{"formula": "ZrTaC₂", "sg": "P4/mmm", "xc": "r²SCAN", "Zr 4d projected DOS at the Fermi level (states/eV per Zr atom)": 0.29, "Ta 5d projected DOS at the Fermi level (states/eV per Ta atom)": 0.43, "C 2p projected DOS at the Fermi level (states/eV per C atom)": 0.16}
{"formula": "Mg₄FeO₅", "sg": "P-1", "xc": "r2SCAN+U", "B/G": 1.45, "vl [km s⁻¹]": 8.90, "transverse sound velocity [km s⁻¹]": 5.34, "average acoustic velocity [km s⁻¹]": 5.90, "Debye temperature [K]": 830, "minimum phonon thermal conductivity [W/(m·K)]": 2.4}
{"formula": "C12H11FeNO5S", "sg": "P-1", "xc": "r2SCAN+rVV10", "formation energy [eV per atom]": -0.3}
{"formula": "BaNi₃Al₂", "sg": "P6/mmm", "xc": "r²SCAN", "magnitude of e²qQ/h at the Ni site [MHz]": 5.18, "frequency of the uppermost Ni NQR line [MHz]": 2.67, "Vzz at the Al nucleus [×10²¹ V/m²]": -2.14, "(Vxx − Vyy)/Vzz at the Al site": 0.00, "magnitude of e²qQ/h at the Al site [MHz]": 7.60, "frequency of the uppermost Al NQR line [MHz]": 2.28}
{"formula": "Hf2TiFe3", "sg": "P4/mmm", "xc": "r²SCAN", "d(log moment)/d(log volume)": 11.6, "bulk modulus [GPa]": 149}
{"formula": "Ir₄InB₄", "sg": "P4₂/n", "xc": "r²SCAN", "ε1 at 633 nm": 8.9, "ε″(633 nm)": 18}
{"formula": "Fe₂GeP", "sg": "P2₁/c", "xc": "r²SCAN", "single-crystal elastic constant C11 [GPa]": 230, "single-crystal elastic constant C12 [GPa]": 70.5, "single-crystal elastic constant C13 [GPa]": 107, "single-crystal elastic constant C22 [GPa]": 269, "single-crystal elastic constant C23 [GPa]": 88.9, "single-crystal elastic constant C33 [GPa]": 284}
{"formula": "Sr₈SnBi₅", "sg": "I-4", "xc": "r2SCAN+rVV10", "Vzz at the Sn nucleus [×10²¹ V/m²]": 0.65, "(Vxx − Vyy)/Vzz at the Sn site": 0.00}
{"formula": "CdSnBi2", "sg": "I-42d", "xc": "r2SCAN+rVV10", "bulk elastic modulus [GPa]": 36}
{"formula": "Y2RhIr", "sg": "Fm-3m", "case": "193Ir Mössbauer spectrum", "xc": "r²SCAN", "Ir isomer shift δ (vs. Ir metal) [mm/s]": 1.78, "QS(Ir) [mm/s]": 0.00}
{"formula": "Y3Ni3In", "sg": "Cmcm", "xc": "r²SCAN", "imaginary part of the interband dielectric function at 3 eV": 11, "imaginary part of the interband dielectric function at 5 eV": 5.6}
{"formula": "TlGe3TaO9", "sg": "P-6c2", "xc": "r²SCAN", "splitting of the top two valence bands [eV]": 0.00}